First-principles data

the TiNbMnRu(110) surface in F-43m (4.3 Å slab) was studied in PBEsol+DMFT, where its maximum dynamically screened moment of a d shell in the paramagnetic state equals 2.858 Bohr magnetons and its largest instantaneous d-shell moment m_inst equals 3.216 Bohr magnetons.
A neutral Se vacancy (3-fold site) in BaCu4Se3 in Cmcm (32-atom cell) was studied in GGA-PBEsol, where its density of states N(E) averaged over approximately EF ± 0.4 eV equals 0.079 states/eV per atom.
Within r²SCAN, YCu4 in I4/mmm is found to have a formation energy per atom of -0.12 eV per atom.
A (100) film of YFe4Ge2 (about 7 Å thick, with Pb for the outermost Ge) was studied in GGA-PBEsol, where its magnetization M equals 0.75 μB per atom.